First-principles data

According to r²SCAN, CaGeO3 (space group R-3) has a total magnetic moment per atom of 0.0 μB per atom.

At the r²SCAN level, AuGdTe2(001) surface (space group P-421m) shows a specific surface energy of 0.3 J/m².

According to vdW-DF3-opt2, GaS4Sb (space group P2/m) has a total magnetic moment per atom of 0.0 μB per atom.

At the r²SCAN level, Al2B2Mn3 (space group Cmmm) shows a mean atomic volume of 11 A^3/atom.

According to r2SCAN+rVV10, InY2 (space group P63/mmc) (remark: the magnetic order is undecided) has a maximum local magnetic moment of 0.33 μB, a μ0M of 0.00 T, a magnitude of the spin polarization at the Fermi level of 0.00 % and a magnetic energy difference ΔE = E_other − EFM (lowest-energy other order) of -2 meV per magnetic atom.

According to r²SCAN, Al2BaIn2(110) surface (space group I4/mmm) has a specific surface energy of 0.8 J/m².

At the r²SCAN level, MoRe5Ti4(110) surface (space group P4/mmm) shows an electron work function of 4.7 eV.

At the r2SCAN+rVV10 level, PbSi3Te4 (space group R3m) shows a total magnetic moment per atom of 0.0 μB per atom.

At the HSE level, ZnSnNb2O8 (space group C2/c) (temperature: 300, grain: 20) shows a lattice thermal cond. κ_latt ∥ c (T = 300 K, HSE06, Boltzmann eq.) of 6.11 W m-1 K-1.

At the r²SCAN level, CSnV2 MAX phase(0001) surface shows an electron work function of 4.7 eV.

According to r²SCAN, CGaTa2 MAX phase (space group P63/mmc) has a mean atomic volume of 14 A^3/atom.

At the anisotropic Eliashberg theory in r2SCAN level, MoNb2Ti3 (space group P21/m) shows a Tc within anisotropic Migdal-Eliashberg theory at the r2SCAN level of 7.1 K.

According to r²SCAN, BBeTa (space group P-6m2) has a theoretical density of 11.26 g cm⁻³, a formation energy ΔEcp relative to the most competing phases of -81 meV/atom, a cohesive energy per atom of 6.68 eV per atom and a DOS at the Fermi level of 0.06 per eV per atom.

At the r2SCANh, of the electrons alone, at long wavelengths level, BaMg2Al2N4 (space group Cm) shows a birefringence magnitude of 0.064 and a RI of 2.226.

According to r²SCAN, Lu3Pt4 (space group R-3) has a λ⟨ω²⟩ of 27 meV² and an α²F-weighted log-average phonon energy from r2SCAN of 7.0 meV.

At the r²SCAN level, thortveitite-type Ge2In2O7(001) surface shows a specific surface energy of 1.2 J/m².

According to r²SCAN, B2Rb2Se7 (space group C2/c) has a total magnetic moment per atom of 0.0 μB per atom.

At the GGA-PBEsol level, Bi2La4Sn (space group I-42d) shows a mean atomic volume of 33 A^3/atom.

At the HSE06, on the structure from r2SCAN level, Na3MoN3 (space group Cc) shows a high-frequency dielectric constant (HSE06) of 4.38.

At the Boltzmann equation in r2SCAN level, ZrCuSiAs-type AsLaMnO shows a mean fractional phonon linewidth ⟨Γ/ω⟩ at room temperature from r²SCAN of 1.1 %.

At the r²SCAN level, Y2AuSe (space group Cmcm) shows a computed energy gap of 0.0 eV.

According to r²SCAN, Ni3Si (space group Pm-3n) has a bulk modulus B0 of 229 GPa.

At the r²SCAN level, OSc3Zn (space group Pm-3m) shows a total magnetic moment per atom of 0.0 μB per atom.

According to r²SCAN, F5InMg(10-2) surface (space group C2/c) has an ionization potential (IP) of 8.8 eV.